Simulation summary

MgLa2Zn in P4/mmm, (110) surface, 10.7 Å film
functional: r²SCAN+SOC
work function: 2.86 eV

NiSe₂, 2D sheet
functional: DFT-LDA
work function: 5.10 eV

SrAu₃Sn₃ in Pmmn, no. 59, (001) slab, film thickness 9.5 Å
functional: SOGGA
work function: 4.30 eV

TaPd₂ in Immm, no. 71, (010) slab, film thickness 7.7 Å
functional: DFT (r2SCAN)
work function: 4.47 eV

Ca₈PtIn₂ in C2/m, no. 12, (001) slab, film thickness 20.2 Å
functional: r²SCAN+SOC
work function: 2.94 eV

CoAl₅ in P-3m1, no. 164, (10-10) slab, film thickness 12.1 Å
functional: optB88-vdW
work function: 3.90 eV

Co in R-3m, (0001) surface, 6.7 Å film
functional: r²SCAN+rVV10
work function: 4.66 eV
measured: Co (P63/mmc): work function 5.2 eV (single crystal, (0001) face, angle-resolved photoemission)

TiAgCuAl in P4mm, no. 99, (110) slab, film thickness 6.0 Å
functional: DFT-LDA
work function: 4.19 eV

CaCo4As2 in P42/mnm, (100) surface, 14.4 Å film
functional: DFT (PBEsol)
work function: 4.51 eV

PdAg5 in Cmmm, (100) surface, 8.1 Å film
functional: DFT (PBEsol)
work function: 4.57 eV

CaAs₂ in Pnma, no. 62, (001) slab, film thickness 5.2 Å
functional: r²SCAN+D3(BJ)+SOC
work function: 3.47 eV

Sc₅SiTe₄ in I4/m, no. 87, (100) slab, film thickness 4.5 Å
functional: HSE12s
work function: 3.48 eV

Sn₃Sb₂As in I4/mmm, no. 139, (001) slab, film thickness 17.9 Å
functional: DFT (PBEsol)
work function: 4.33 eV

Ag₂CuSbTe₄ in I-42m, no. 121, (100) slab, film thickness 9.3 Å
functional: DFT (r2SCAN)
work function: 4.95 eV

TiCo₃, (0001)-oriented slab, roughly 8 Å in thickness, outermost Ti sites occupied by Pt
functional: PBEsol+SOC
remark: doubtful
work function: 5.13 eV

MgRh₂Ni in I-4m2, no. 119, (100) slab, film thickness 3.7 Å
functional: DFT (r2SCAN)
work function: 4.18 eV